Computed values

Task: estimate the harmonic transition-state theory on rev-vdW-DF2 result for the reaction Ti(C6H6)2* → Ti(cyclo[CCHCHCHCHCH])(C6H6)* + H* on Si-terminated C54-TiSi2(111) precovered with 15.4 Si per nm² (simulation cell of 1.82 nm² in the surface plane) (remark: this method missed its lab check on clean surfaces' barriers; the surface itself rearranges; the layer rearranges into a lower form than its reference; the barrier may be too high, as the path starts above the reactants' lowest state; the layer is metastable; the barrier may be too low, as DFT didn't follow the whole path).
Answer: base-10 logarithm of the per-site reverse rate constant in s⁻¹ at 300 °C and unit coverages -4.7

Task: estimate the RPBE ΔSCF on r²SCAN+rVV10 geometries result for an O atom (in O3Ru; bonded to Ru) of reacted RuO4 (split into O3Ru (on Ir) and O (on Ir)) on pristine iridium (111) substrate (0.98 nm⁻² coverage) (remark: not checked against measurements; other products may be lower).
Answer: ΔBE(O 1s) vs. O bonded to Ru in RuO4(g) (adsorbate-free surface work function Φ added) -4.40 eV

Q: What does hybrid DFT (HSE06) give for Mo-substitutional Re in freestanding ML MoSi2N4 (remark: a shallow level, mostly set by the cell's size; depends on the cell's size; such values missed their lab check)?
A: The (+1/0) defect level above the top of the valence band is 1.73 eV, the (+1/0) defect level below the bottom of the conduction band is 0.56 eV and the (+1/0) charge transition level relative to the vacuum level is -4.07 eV.

Task: estimate the r²SCAN+rVV10//rev-vdW-DF2 result for the SiIN(C(CH3)(NCH3))(CH3) adsorbate on the Ni-terminated δ-Ni2Si(100) slab (bulk lattice constants b < a < c) (remark: the same calculation in rev-vdW-DF2 missed its lab check; an adsorbate has partly split).
Answer: formation energy with respect to gaseous CH4, NH3, SiH4, HI and H2 0.94 eV

Task: estimate the LAK on r²SCAN geometries result for an In atom (neighbours O at 2.01, 2.08, 2.27 and 2.28 Å; H at 1.87 Å; nearest metal Zn at 2.99 Å; 1.87 Å from the defect) at an O vacancy holding one H (charge +1; as H on metal; the missing O was bonded to 4 In; nearest metals In at 2.1 Å, In at 2.2 Å, In at 2.2 Å, In at 2.4 Å and Zn at 3.5 Å) in amorphous InZnO_x (In/Zn = 1/1) (remark: such values missed their lab check, which had only other elements; a learned potential made the glass; the sign means little, as η is near 1).
Answer: ¹¹⁵In quadrupolar coupling constant C_Q -236 MHz and asymmetry parameter of the nuclear quadrupole interaction 0.93

Task: estimate the DFT-PBEsol result for the band of the antisymmetric Si-O stretch of O bonded to two Si (mixed with the bend of OH bonded to Si; one mode per cell) at the reacting site before the step O-H* + O-SiMe2(NMe2)* → (O)2SiMe2* + HNMe2 (earlier: SiMe2(NMe2)2 binds at O-H and loses NMe2 as HNMe2) on a-SiO2 terminated by OH at an areal density of 4.1 nm⁻² (lateral cell size 1.5 nm²) (remark: not checked against measurements; one small patch, and a learned potential made the glass; rough, from few k-points).
Answer: infrared band strength per cell, summed over the two in-plane axes 260 km/mol

Task: estimate the RPBE + a Boltzmann size-effect model result for tetragonal tungsten disilicide (no grain boundaries, completely diffuse surface scattering, orientation average) (remark: not checked against measurements; its bulk resistivity comes from a calculation that missed its lab check).
Answer: 295 K resistivity of a square nanowire, 5 nm × 5 nm cross-section 114 micro-ohm cm, 295 K resistivity of a square nanowire, 10 nm × 10 nm cross-section 63.4 micro-ohm cm, 295 K resistivity of a square nanowire, 20 nm × 20 nm cross-section 37.8 micro-ohm cm and 295 K resistivity of a square nanowire, 50 nm × 50 nm cross-section 22.2 micro-ohm cm

Task: estimate the DFT-PBEsol result for Re at the Al position (Re_{Al}) in B2 nickel monoaluminide (remark: not checked against measurements).
Answer: triply degenerate eigenvalue of the elastic dipole tensor (> 0 for dilatation of the crystal) 3.3 eV